Simulation summary

* C2HfSi [R3m], (11-20) surface plane, 9.9 Å film: GGA-PBEsol (remark: doubtful: the cell, or its vacuum, may be too small for this result) surface energy 1.54 J/m²
* rutile ruthenium oxide, (100) surface plane, 8.9 Å film: GGA-PBEsol surface energy 1.64 J/m²
* monoclinic lanthanum orthoborate, (010) surface plane, 7.7 Å film: r²SCAN (remark: doubtful: it includes the strain energy of another functional's geometry) surface energy 1.18 J/m²
* HgMg3S3Se [P3m1], (11-20) surface plane, 4.1 Å film: WC (remark: doubtful: it includes the strain energy of another functional's geometry) surface energy 0.36 J/m²
* molybdenum mononitride (MoN) [P6_3/mmc], (11-20) surface plane, 7.0 Å film: DFT-LDA surface energy 2.92 J/m²
* Al2CNTi2 [Imm2], (010) surface plane, 4.2 Å film: GGA-PBE (remark: doubtful: it includes the strain energy of another functional's geometry) surface energy 1.18 J/m²
* MnP-type palladium monosilicide [Pnma], (001) surface plane, 6.2 Å film: SevenNet-l3i5 (machine-learned potential) surface energy 1.18 J/m²
* NiAu [R-3m], (10-10) surface, 6.5 Å film: GGA-PBEsol (remark: doubtful: it includes the strain energy of another functional's geometry) surface energy 1.71 J/m²
* CuPt-ordered GaInP2, (11-20) surface plane, 6.0 Å film: DFT-LDA (remark: doubtful: it includes the strain energy of another functional's geometry) surface energy 0.88 J/m²
* lanthanum yttriate (LaYO3) [P3m1], (11-20) surface plane, 5.7 Å film: GGA-PBE surface energy 1.13 J/m²
* δ-tungsten mononitride [P-6m2], (11-20) surface plane, 5.7 Å film: GGA-PBE surface energy 1.65 J/m²
* orthorhombic tungsten monophosphide, (100) surface plane, 8.5 Å film: PET-MAD-S 1.6 (machine-learned potential) surface energy 2.48 J/m²